Task: estimate the HSE06-D3(BJ)//r²SCAN+rVV10 result for the reaction O-Ta(NMe2)4* + H2O2 → O-Ta(NMe2)3(OOH)* + HNMe2 (co-reactant's ligand exchange; following O-H* + Ta(NMe2)5 → O-Ta(NMe2)4* + HNMe2; the grafted Ta is bonded to one O of the surface) on (101) surface of α-cristobalite SiO2 with 4.9 Q³ silanols per nm² (computational cell spanning 1.63 nm^2) (remark: r2SCAN+rVV10 missed its lab check on barriers; a lower path may exist).
Answer: E(TS) − E(adsorbed reactants) 0.47 eV, ΔE‡ relative to separated reactants -0.26 eV, reverse energy barrier from the product state before desorption 1.31 eV and overall ΔE‡ including the desorption step (greatest rise from any state to any that follows it) 1.16 eV